## aqueous [Sn(C2H4O7P2)(H2O)2]²⁻, distorted seesaw, singlet, ligand bound by 2 phosphoryl O, protonated at alcohol O; ligand, in any protonation state: 1-hydroxyethane-1,1-diphosphonate
B3LYP-D4/C-PCM with no outer waters results
bond length from Sn to the ligand's phosphoryl O: 2.135 Å
shortest Sn–O(water) distance: 2.478 Å
longest Sn–water bond distance: 2.553 Å